Simulation summary

C16 Zr$_2$Rh, r2SCAN structure; r²SCAN (remark: the lattice has imaginary phonons at 295 K in one or more functionals); average Fermi velocity 2.92 ×10⁵ m/s
α-quartz SiO2 in P3221, Ir on Si's site; r²SCAN with HSE06 band edges (remark: spin-orbit coupling matters here, and is left out; less sure for a partly filled d or f shell; the host's gap may be too narrow); transition level ε(0/+) measured from the VBM 2.46 eV; transition level ε(0/+) measured down from the CBM 5.33 eV; transition level ε(-/0) measured from the VBM 4.47 eV; transition level ε(-/0) measured down from the CBM 3.33 eV
CHCHCCCHCHC* dissociation into CCHCHC* and CHCHC* on Ir(211); harmonic transition-state theory on optB88-vdW//rev-vdW-DF2 (remark: the same calculation in rev-vdW-DF2 missed its lab check on barriers); log10 of the rate constant of the forward reaction in s⁻¹ at 200 °C -0.5; log10 of the rate constant of the forward reaction in s⁻¹ at 300 °C 1.9; log10 of the rate constant of the forward reaction in s⁻¹ at 400 °C 3.6; common logarithm of the rate constant of the back reaction in s⁻¹ per site, at 300 °C and unit coverages -3.9
Mn(CO)₂⁺ + Cl + 2e⁻ channel in electron ionization of gaseous MnCl(CO)₂; CCSD(T)//ωB97X-D3(BJ) (remark: not checked against measurements); thermochemical threshold at 0 K 10.80 eV
elementary step SiH$_3$N(C(CH$_3$)(NCH$_3$))(CH$_3$)* → SiH$_2$N(C(CH$_3$)(NCH$_3$))(CH$_3$)* + H* on NiSi(111) with mixed Ni/Si termination; harmonic transition-state theory on RPBE//rev-vdW-DF2 (remark: the barrier may be too low, as DFT didn't follow the whole path; it probably has a faster way to split); log10 of the rate constant of the forward reaction in s⁻¹ at 200 °C 12.7; log10 of the rate constant of the forward reaction in s⁻¹ at 300 °C 12.8; log10 of the rate constant of the forward reaction in s⁻¹ at 400 °C 12.9; common logarithm of the rate constant of the back reaction in s⁻¹ per site, at 300 °C and unit coverages 5.5; log10 of the reactive sticking coefficient at 300 °C -5.2
the gas-phase reaction Te(SiMe3)Cl → TeCl + SiMe3; a collision-limit estimate on r²SCAN-D4//PBE0-D3(BJ) (remark: not checked against measurements; spin-orbit coupling is treated only roughly); common logarithm of an upper bound on the high-pressure-limit rate constant in s⁻¹ at 200 °C -10.7; common logarithm of an upper bound on the high-pressure-limit rate constant in s⁻¹ at 300 °C -5.7; common logarithm of an upper bound on the high-pressure-limit rate constant in s⁻¹ at 400 °C -2.2
Ru–I pair (neutral atoms, isolated), lowest electronic state found, relative to the separate atoms; scalar-relativistic MP2 (remark: not checked against measurements); potential energy of interaction with the atoms 0.35 Å apart 8849.1 eV; potential energy of interaction with the atoms 0.4 Å apart 6107.2 eV; potential energy of interaction with the atoms 0.45 Å apart 4413.3 eV; potential energy of interaction with the atoms 0.5 Å apart 3285.4 eV; potential energy of interaction with the atoms 0.6 Å apart 1876.4 eV; potential energy of interaction with the atoms 0.7 Å apart 1081.7 eV
CaSi$_2$ in R-3m; PBEsol + defect scattering theory (remark: not checked against measurements; this defect holds the excess only below a site fraction of about 1e-03 at 400 °C); ρ$_0$ per at.% excess Si (dilute limit, Ca vacancies) 46.6 uOhm cm
third transition state in the aqueous cleavage of the Al-O bond of AlF2(H2O)-OAl(OH)2(H2O) (a cluster model of Al2O3) by H2O2 (keeping its O-O bond), 3 further explicit waters, etchant at 1 mol/L, a path on which the metal first binds the new group; at this point: Al-O breaks; ωB97M-V/SMD//B3LYP-D4; Al(central)–O(leaving) Wiberg index 0.11; IAO-derived charge of the aluminum center 1.60 e; IAO charge q(O) of the leaving atom -0.89 e
clean α-Al$_2$O$_3$(0001) surface, ordered monolayer of the amine C12H27N (R-NH2 → RNH2*, R = dodecyl), 2.56 molecules per nm², 1 per cell; r²SCAN+rVV10 on rev-vdW-DF2 geometries (remark: not checked against measurements); SAM formation energy per molecule vs the unfunctionalized surface and gas-phase precursor (negative if exothermic) -2.90 eV
reaction cod* → cyclo[CCH2CH2CHCHCH2CH2CH]* + H* on Ru(0001), cod: 1,5-cyclooctadiene; rev-vdW-DF2 (remark: not checked against measurements); ΔE$_{rxn}$ (species adsorbed separately) -0.43 eV
[Ta(H$_2$P$_2$O$_7$)(OH)$_3$(H$_2$O)](aq), distorted octahedral, singlet, ligand bound by 2 phosphoryl O, protonated at phosphoryl O ×2; ligand, in any protonation state: pyrophosphate; ωB97M-V/SMD//B3LYP-D4 with no outer waters; E$_{HOMO}$ -11.200 eV; energy of the lowest unoccupied molecular orbital (which may be diffuse) 0.581 eV; solvation energy from a continuum solvent model -177.5 kJ mol⁻¹; total dipole μ$_{tot}$ 10.86 D
surface reaction Ti(NH)Cl$_3$_ads → Ti(NH)Cl$_2$_ads + Cl_ads on TiN(100), N/Ti termination; RPBE//rev-vdW-DF2 (remark: this method puts whole depositions too far uphill); ΔE$_{rxn}$ (species adsorbed separately) 0.33 eV
Ni$_2$Al$_3$ in P-3m1, vacant Ni site (VNi); LAK + defect scattering theory (remark: not checked against measurements); orientationally averaged specific residual resistivity (dilute limit) 11.3 μΩ cm per at.%
4H-SiC, Cu substitutional on C (CuC), 4H polytype, quasi-cubic (k) C site, neutral, 3 unpaired electrons, 1e20 defects/cm³, 300 K, relaxation-time approximation; r²SCAN + T-matrix and Boltzmann transport (remark: this method missed its lab check; leaves out scattering by the defect's spin or reorientation); frequency at which the cumulative κ$_L$ reaches 50% of its total 2.6 THz; phonon mean free path ℓ at which the normalised accumulated κ is 50% 1600 nm
reaction CH$_3$N(CH$_3$)CH$_2$CHN(CH$_3$)CH$_3$* → CH$_3$N(CH$_3$)CH$_2$CHN(CH$_2$)CH$_3$* + H* on NiSi$_2$(111); non-spin-polarized r²SCAN+rVV10//rev-vdW-DF2 in VASP (remark: the same calculation in rev-vdW-DF2 missed its lab check; these minima needn't be the lowest); forward barrier height from the neighbouring reactant-side minimum to the transition state 1.080 eV; reverse barrier height measured from the first local minimum past the saddle point 0.164 eV
aqueous C2H3N4⁻, singlet; ligand, in any protonation state: 3-amino-1,2,4-triazole; B3LYP-D4/C-PCM with no outer waters; N–H bond length of the H with the most positive partial charge 1.018 Å; E$_{ZPE}$ 166.2 kJ mol⁻¹
pseudomorphic Co/Pd(110); RPBE (remark: the same calculation in r2SCAN+rVV10 missed its lab check on wetting; the slab's magnetism may be an artefact); layer 2 addition energy per atom, relative to the equilibrium bulk metal 0.57 eV; energy per atom to bury the first monolayer beneath the top substrate layer -0.17 eV
gas-phase reaction e + PbCl$_3$ → PbCl$_2$ + Cl⁺ + 2e; r²SCAN-D4//ωB97X-D3(BJ) (remark: not checked against measurements); thermochemical threshold at 0 K 14.31 eV
gas-phase reaction e + CF$_2$I$_2$ → CF$_2$I + I⁺ + 2e; r²SCAN-D4//ωB97X-D3(BJ); thermochemical threshold at 0 K 12.25 eV
SiI$_2$ adsorbed on the Si/Ti-terminated Ti$_5$Si$_3$(0001) surface; rev-vdW-DF2 (remark: this method missed its lab check; the program warned about an electronic state; some starts fell apart, so it may be short-lived); E$_{ad}$ (negative = bound) -3.95 eV; formation energy w.r.t. HI(g) + SiH$_4$(g) + H$_2$(g) -4.04 eV
gaseous SeCl4, name: selenium tetrachloride; binary-encounter-Bethe (BEB) theory on Hartree-Fock orbitals with an ωB97M-V threshold (remark: not checked against measurements); total electron-impact ionization cross section Q$_{ion}$(100 eV) 14.9 Å²; total electron-impact ionization cross section Q$_{ion}$(200 eV) 11.5 Å²; total electron-impact ionization cross section Q$_{ion}$(500 eV) 6.59 Å²; total electron-impact ionization cross section Q$_{ion}$(1000 eV) 3.95 Å²
MgO, P substitutional on O (PO); DD-RSH-CAM (remark: an unsure finite-size correction; the host's gap may be too wide; this method missed its lab check); transition level ε(3+/5+) measured from the VBM 3.19 eV; transition level ε(3+/5+) measured down from the CBM 5.34 eV
HCOOH(ads) → CHOH(ads) + O(ads) on Mo(110) at a PhEt precoverage of 1.7 nm⁻², 1.75 nm² cell, PhEt: ethylbenzene; optB88-vdW//rev-vdW-DF2 (remark: the same calculation in rev-vdW-DF2 missed its lab check on clean surfaces' barriers; the search may have missed a lower arrangement of the layer); E$_{TS}$ − E$_{IS}$, with the adsorbed reactant as initial state 0.53 eV; activation barrier for the back reaction starting from separately adsorbed products 1.55 eV